{"formula": "SiCl3I/NiSi2(111) (Si-terminated)", "xc": "detailed balance with unit sticking on r²SCAN+rVV10//rev-vdW-DF2", "remark": "the same calculation in rev-vdW-DF2 missed its lab check on binding energies", "log10 k_des (s⁻¹) at 200 °C": 11.9, "log10 k_des (s⁻¹) at 300 °C": 12.7, "log10 k_des (s⁻¹) at 400 °C": 13.2}
{"formula": "a-InGaZnO4 at a low density of 4.75 g/cm³", "case": "In atom (with a share of the trapped electrons; neighbours O at 2.12, 2.18 and 2.30 Å; nearest metal Ga at 3.04 Å; 1.62 Å from the defect) at an O vacancy (charge 0; the missing O was bonded to 3 In and 1 Ga; nearest metals In at 1.6 Å, In at 2.2 Å, In at 2.5 Å, Ga at 2.6 Å and Zn at 3.4 Å)", "xc": "LAK ΔSCF on r²SCAN geometries", "remark": "not checked against measurements; a learned potential made the glass", "In 3d BE shift vs. mean In BE of the defect-free film [eV]": -0.54}
{"formula": "TiN (100), bare", "case": "Mo(C6H6)2 adsorbed on a full inhibitor layer of aniline (bound by aniline → C6H6N* + ½ H2; 4.5 per nm²), 10 Pa gas pressure, 1.78 nm² cell", "xc": "transition-state theory on r²SCAN+rVV10", "remark": "not checked against measurements; a structure isn't fully relaxed; with estimated vibrations", "log10 of the equilibrium fractional coverage of the molecular (non-dissociated) precursor state at 250 °C, ignoring its reactions": -7.5}
{"formula": "bare (0001)-oriented cobalt surface", "case": "C atom (bonded to 2 H, C and S) of intact adsorbed EtSH, surface coverage 1.19 nm⁻²", "xc": "r²SCAN ΔSCF on r²SCAN+rVV10 geometries", "remark": "its lab check passed, but had no case like this; at best metastable, as a reacted form is lower", "C 1s binding energy (referenced to the Fermi level, calibrated to one measured line) [eV]": 285.15}
{"formula": "wurtzite ZnO with Cd on 25% of the cation sites", "case": "(0001) film at +2% biaxial strain, one quasi-random Zn36Cd12O48 cell", "xc": "r²SCAN+rVV10", "remark": "not checked against measurements", "electromechanical coupling factor kt² [%]": 18.3}
{"formula": "3C-SiC", "sg": "F-43m", "case": "Zn on C's site, charge +1, 3 unpaired electrons, no free-carrier scattering, 1e20 defects/cm³", "xc": "r²SCAN + T-matrix and Boltzmann transport", "remark": "this method missed its lab check on dopants that give free carriers; leaves out scattering by the defect's spin or reorientation; may not be converged in the phonon mesh", "κ_L (300 K, defect mass perturbation only) [W/mK]": 253}
{"formula": "clean MgO(100) slab", "case": "surface O atom (bonded to 5 Mg; 2.1 Å below the adsorbate-free surface's top heavy atom) beside reacted F2 (split into 2 × F (on Mg)), surface coverage 0.71 nm⁻²", "xc": "r²SCAN+rVV10", "remark": "other products may be lower", "distance from O to its nearest bonded Mg neighbour [Å]": 2.05, "maximum bond distance r_max(O–Mg) [Å]": 2.09}
{"formula": "interstitial H in a non-crystalline In-Ga-Zn mixed oxide (In:Ga:Zn = 2:2:1 by moles of metal)", "case": "mean for 4 sites with 2 indium and 1 zinc next to the hydroxyl oxygen", "xc": "HSE", "remark": "a learned potential made the glass; not checked against measurements", "lowest single-hop barrier for proton transfer to another O, charge +1 [eV]": 0.83}
{"formula": "V_O defect in amorphous In-Zn oxide, In/Zn = 2/1", "case": "sample #2, 168 atoms", "xc": "HSE06 + transition-state theory with r²SCAN prefactors", "remark": "a learned potential made the glass; not checked against measurements", "Arrhenius activation energy of the defect diffusivity (q = +2, 100–400 °C) [eV]": 1.02, "log10 of the pre-exponential factor of the diffusion coefficient in cm²/s, q = +2, from 100 to 400 °C": -1.3}
{"formula": "CsCl-type NiAl Σ3 (112)[1-10] symmetric tilt boundary with Co replacing Ni", "case": "solute coverage 4.98 atoms/nm²", "xc": "PBEsol + Landauer transport", "remark": "the same calculation in r2SCAN missed its lab check on pure metals' clean boundaries; the solute hardly binds there; the solute's site lies off the boundary plane; what a magnetic solute adds depends strongly on the functional; the functionals differ on the solute's moment; may not be converged; its magnetic state is unsure", "solute contribution to the specific grain boundary resistance [fΩ m²]": 0.185, "resistance-area product [fΩ m²]": 0.466, "mean reflection coefficient for electrons [%]": 32.9, "Landauer–Büttiker conductance per unit area [×10¹⁵ S/m²]": 0.7057}
{"formula": "A-lanthana", "case": "pair made of a native oxygen interstitial and aluminum on the lanthanum site, most favourable atomic arrangement for each defect charge", "xc": "HSE", "remark": "not checked against measurements", "trace of the relaxation volume tensor for q = +1, E_F at the VBM [Å^3]": 3.3, "V_rel (q = +1, E_F = CBM) [Å^3]": 4.2}
{"formula": "monoclinic ZrO2, space group P21/c, with Gd on 6.25% and Ta on 6.25% of cation sites", "case": "cell and ions relaxed to zero stress, single Zr28Gd2Ta2O64 SQS cell", "xc": "GGA-PBEsol", "remark": "not checked against measurements", "mean high-frequency relative permittivity": 5.31}
{"formula": "vacancy-compensated La-doped Pca2₁ HfO2, La on 6.25% of cation sites and vacancies on 1.56% of O sites", "case": "(111) film, 0% biaxial strain, one Hf30La2O63 SQS", "xc": "LDA", "remark": "not checked against measurements", "average clamped static dielectric constant": 22.1, "out-of-plane static dielectric constant at fixed strain": 22.2, "mean high-frequency relative permittivity": 5.14, "ε_11^S (static, a = long axis)": 19.8, "clamped static relative permittivity along b": 23.7, "static dielectric tensor component ε_33 at fixed strain, with 3 along the polar axis c": 22.7}
{"formula": "reaction Ru(dmpd)2* → Ru(dmpd)* + dmpd* on Ru(10-15)", "case": "dmpd: 2,4-dimethylpentadienyl", "xc": "r²SCAN+rVV10//rev-vdW-DF2", "remark": "this method puts whole depositions too far uphill", "ΔE_r (each adsorbed species calculated separately) [eV]": -2.50}
{"formula": "N-for-O substitution in amorphous In-Ga oxide with 1 In to every 5 Ga", "case": "O site, originally CN = 3 with r(O–Ga) = 1.84, 1.90, 1.98 Å", "xc": "r²SCAN", "remark": "a learned potential made the glass; not checked against measurements, and a related check on crystals missed; one site in one model; includes a lasting rearrangement of the glass", "(+1/-1) level relative to the valence band maximum [eV]": 1.23}
{"formula": "amorphous In-Zn oxide (In:Zn = 1:5)", "case": "O atom (bonded to 1 In and 3 Zn; 2.84 Å from the defect) at an O vacancy (charge 0; the missing O was bonded to 4 Zn; nearest metals Zn at 1.7 Å, Zn at 1.9 Å, Zn at 2.1 Å, Zn at 2.8 Å and Zn at 2.9 Å)", "xc": "r²SCAN", "remark": "not checked against measurements; a learned potential made the glass; it may ionize in a larger cell; with the core hole its sign may differ", "O 1s binding energy shift without final-state effects, relative to the O average in the defect-free film [eV]": -0.16, "initial-state O 1s core-level shift (CLS) from the same atom's binding energy in the pristine structure [eV]": 0.03}
{"formula": "Hf(NO3)4(cr)", "case": "molecular crystal, SG P21/c, 4 f.u./primitive cell, hypothetical packing modeled on the Ti analog", "xc": "r²SCAN+rVV10//rev-vdW-DF2", "remark": "the same calculation in rev-vdW-DF2 missed its lab check on differences between like compounds", "energy of sublimation in the static-lattice approximation [kJ mol⁻¹]": 101.7, "sublimation enthalpy ΔH_sub at 298 K [kJ mol⁻¹]": 96.3}
{"formula": "formation of SiN(C(CH3)(NCH(CH3)2))(CH(CH3)2)* and I* from SiIN(C(CH3)(NCH(CH3)2))(CH(CH3)2)* on the NiSi(111) surface terminated by Ni and Si atoms", "xc": "harmonic transition-state theory on optB88-vdW//rev-vdW-DF2", "remark": "the same calculation in rev-vdW-DF2 missed its lab check on barriers; the saddle has no imaginary mode on a rigid slab", "log10 of the reverse rate constant in s⁻¹ at 300 °C, per site at unit coverages": 3.6}
{"formula": "free-standing (101)-oriented anatase TiO2 film (I41/amd, 4 cation layers thick)", "case": "bare surfaces", "xc": "r²SCAN on r²SCAN+rVV10 geometries", "remark": "not checked against measurements", "E_surf (mean of both faces) [J/m^2]": 0.67, "magnitude of the vacuum-level step across the film [eV]": 0.00}
{"formula": "an isolated pair of neutral B and Ni atoms", "case": "lowest electronic state found, head-on collision, by centre-of-mass energy", "xc": "scalar-relativistic r²SCAN", "remark": "not checked against measurements", "r_min at 1000 eV [Å]": 0.3178, "r_min at 3000 eV [Å]": 0.1959}
{"formula": "wurtzite AlN with Zn on 8.33% of the cation sites and Hf on 8.33% of the cation sites", "case": "(0001) film at +1% biaxial strain, one quasi-random Al40Zn4Hf4N48 cell", "xc": "r²SCAN+rVV10", "remark": "not checked against measurements", "a-axis lattice constant [Å]": 3.193, "lattice constant c [Å]": 4.970}
{"formula": "gaseous AlMe(tBu)", "case": "name: (tert-butyl)(methyl)aluminium", "xc": "CCSD(T)//ωB97X-D3(BJ)", "remark": "not checked against measurements", "IE_v [eV]": 6.74, "vertical electron affinity [eV]": 0.82, "AEA [eV]": 1.13, "vertical electron detachment energy of the anion [eV]": 1.34}
{"formula": "freestanding Hf0.5Zr0.5O2 membrane with (-101) faces and 8 cation layers, derived from the monoclinic P21/c polymorph", "case": "layer-by-layer Hf/Zr alternation, 1 O-to-NH substitution(s) per surface in a 35 Å² cell", "xc": "r²SCAN+rVV10", "remark": "not checked against measurements; sensitive to the arrangement of H", "magnitude of the vacuum-level step across the film [eV]": 0.01, "shift in bulk-based ionization potential from the bare-slab value (averaged over both surfaces) [eV]": -0.35}
{"formula": "palladium", "sg": "Fm-3m, #225", "case": "chlorine interstitial defect, Cl2 partial pressure of 1 bar, provided no compound precipitates", "xc": "r²SCAN+rVV10 on rescaled r²SCAN geometries", "remark": "not checked against measurements; run without spin, though r2SCAN would give the crystal moments", "log10 of the chlorine solubility (atoms per host atom) at 100 °C": -46.2, "log10 of the chlorine solubility (atoms per host atom) at 400 °C": -27.8, "log10 of the chlorine solubility (atoms per host atom) at 800 °C": -19.2}